First-principles data

crystal; space group; system; method; QTAIM atomic charge of O in the ground state [e]
diamond-cubic Ge; Fd-3m; N-O pair (N_{Ge}–O_{i}), at the measured lattice, charge +1, atom: O with 2 Ge at 1.76 to 1.82 Å, part of the defect; DFT-r2SCAN; -1.21